DFT results

W substituting for Zr in amorphous Zr<sub>41</sub>Si<sub>11</sub>N<sub>48</sub>, averaged over sites | RPBE on r2SCAN geometries (remark: not checked against measurements; a learned potential made the glass; some hops don't start from their lowest state; some hops differ from the host atom's; sites were chosen for an easy hop of the host's atom) | binding energy to a neighboring Zr vacancy (positive = attractive): 0.21 eV | excess activation energy of vacancy-mediated hopping over Zr's own (hop barrier difference less vacancy binding): -0.18 eV
β-Ga<sub>2</sub>O<sub>3</sub> [C2/m, monoclinic], P<sub>Ga</sub>, defect charge +2, Ga site with coordination number 4, local symmetry Cs | r²SCAN | average P–O bond length over 4 bonds to the defect P: 1.557 Å | total spin magnetic moment: 0 μB
gaseous SiMeBr3, name: tribromo(methyl)silane | ωB97M-V//ωB97X-D3(BJ) | contribution of bromine 4p atomic orbitals to the molecular orbital that loses an electron on vertical ionization: 100 % | root-mean-square radius of the orbital emptied on vertical ionisation: 2.4 Å
gas-phase dissociative ionization e⁻ + nBu → CH3CH2CH2CH⁺ (rearranged) + H + 2 e⁻, parent molecule: butyl radical | PBE0-D3(BJ)//ωB97X-D3(BJ) (remark: not checked against measurements) | thermodynamic threshold (T = 0 K): 10.71 eV
orthorhombic HfO<sub>2</sub> [Pca2<sub>1</sub>, orthorhombic], C<sub>O</sub>-V<sub>O</sub> complex, lowest-energy configuration for each charge state | HSE (remark: not checked against measurements) | formation energy relative to the unstrained crystal at -1.5% hydrostatic volume strain, defect charge 0: 89 meV | formation energy relative to the unstrained crystal at +1.5% hydrostatic volume strain, defect charge 0: -91 meV | strain-induced shift in formation energy under -2% in-plane biaxial strain on (001), charge state q = 0: -31 meV | strain-induced shift in formation energy under +2% in-plane biaxial strain on (001), charge state q = 0: -42 meV | ΔE^f (q = 0, σ ∥ [100], ε = -1%): -91 meV | ΔE^f (q = 0, σ ∥ [100], ε = +1%): 79 meV
OH-terminated α-cristobalite SiO<sub>2</sub>(101) (4.9 single Si-OH per nm²) after uptake of 4.9 HF per nm², removal of one surface atom as SiF4(g), simulation cell with a 1.63 nm² cross-section parallel to the surface | RPBE//r2SCAN+rVV10 (remark: not checked against measurements; an upper bound) | energy required for removal at the least strongly held site found, any ligands being taken from the surface: 4.02 eV
gas-phase dissociative ionization e⁻ + SnMe3(SMe) → SnMe3⁺ + SMe + 2 e⁻ | PBE0-D3(BJ)//ωB97X-D3(BJ) (remark: not checked against measurements) | thermodynamic threshold (T = 0 K): 9.32 eV
isolated neutral K–Ni atom pair, lowest state identified, atoms colliding head-on, vs. initial relative kinetic energy | scalar-relativistic CCSD(T) (remark: not checked against measurements) | r<sub>min</sub> at 10 eV: 1.382 Å | r<sub>min</sub> at 30 eV: 1.163 Å | r<sub>min</sub> at 100 eV: 0.905 Å | r<sub>min</sub> at 300 eV: 0.696 Å | r<sub>min</sub> at 1000 eV: 0.502 Å | r<sub>min</sub> at 3000 eV: 0.3348 Å
a-In–Ga–Zn–O with cation ratio In:Ga:Zn = 5:1:6, O atom (bonded to 2 In, 1 Ga and 1 Zn at 1.92 to 2.40 Å), sample 4, generated by quenching, no defect introduced | r²SCAN (remark: such values missed their lab check; a learned potential made the glass) | nuclear quadrupole coupling constant C_Q of ¹⁷O: -2.65 MHz | electric field gradient asymmetry parameter: 0.87
gaseous dmp, name: 3-dimethylaminopropyl radical | binary-encounter-Bethe (BEB) theory on Hartree-Fock orbitals with an ωB97M-V threshold (remark: not checked against measurements) | σ<sub>ion</sub> (total, electron impact, 50 eV): 14.4 Å² | σ<sub>ion</sub> (total, electron impact, 70 eV): 15.4 Å² | σ<sub>ion</sub> (total, electron impact, 100 eV): 15.1 Å² | σ<sub>ion</sub> (total, electron impact, 200 eV): 12.0 Å² | σ<sub>ion</sub> (total, electron impact, 500 eV): 7.05 Å² | σ<sub>ion</sub> (total, electron impact, 1000 eV): 4.28 Å²
cerium-doped HfO<sub>2</sub> in the polar Pca2_1 phase, Ce on 6.25% of cation sites, film constrained in plane to the (001) net of the polar phase, biaxially strained by +2%, own lowest-energy orientation, alloy modeled by one Hf<sub>30</sub>Ce<sub>2</sub>O<sub>64</sub> SQS | r2SCAN+rVV10 | mean Bader net atomic charge on cerium: 2.42 e | mean Bader net atomic charge on hafnium: 2.73 e | mean Bader net atomic charge on oxygen: -1.36 e
one W atom on free-standing monolayer 1T-SnS2 with one S vacancy in the upper face, at its deepest site | r2SCAN+rVV10 | out-of-plane position relative to the sheet center plane: -1.24 Å | Bader charge on the W atom: 1.25 e | W magnetic moment (Hirshfeld): 0.00 μB | total magnetic moment: 0 μB | shortest W-S distance: 2.25 Å | shortest W-Sn distance: 2.77 Å
CH<sub>3</sub>CH<sub>2</sub>C on N-terminated ε-TaN(10-11) | optB88-vdW//rev-vdW-DF2 (remark: the same calculation in rev-vdW-DF2 missed its lab check) | ΔE<sub>form</sub> (ref. CH<sub>4</sub>(g) and H<sub>2</sub>(g)): 1.22 eV
bare non-crystalline InGaZnO<sub>4</sub>, surface Zn atom (bonded to 3 O, and to Cl of the adsorbate; 1.6 Å below the adsorbate-free surface's top heavy atom) beside intact adsorbed AlMe2Cl, θ = 0.86 nm⁻² | r2SCAN+rVV10 (remark: one small patch, and a learned potential made the glass; at best metastable, as a reacted form is lower) | shortest Zn–O bond length: 1.89 Å | largest bond length d(Zn–O): 2.05 Å | r(Zn_surf–Cl_ads): 2.30 Å
pseudomorphic copper on rhodium (110) | rev-vdW-DF2 (remark: the same calculation in r2SCAN+rVV10 missed its lab check on wetting) | energy change per atom on transferring metal from its unstrained bulk to monolayer 1 (negative when it wets): -0.41 eV | per-atom energy of added monolayer 2 with the unstrained bulk metal as zero: -0.05 eV | per-atom energy of added monolayer 3 with the unstrained bulk metal as zero: 0.05 eV | areal energy cost of depositing the first monolayer from the bulk metal (negative if favorable): -0.64 J m⁻² | −E<sub>ads</sub> per atom for the first monolayer, relative to free atoms (positive = bound): 4.01 eV | burial energy per atom of the first monolayer, below the substrate's top layer: 0.62 eV
gaseous Fe(CO)(NO)2⁺, doublet, cation of: carbonyldinitrosyliron | ωB97X-D3(BJ) | internuclear separation R(Fe–C): 2.116 Å | smallest iron–nitrogen internuclear separation (central atom to ligand): 1.739 Å | center-to-ligand d<sub>max</sub>(Fe–N): 1.757 Å | minimum C-Fe-N angle: 116 degrees | largest ∠C–Fe–N: 124 degrees | ∠N–Fe–N: 119 degrees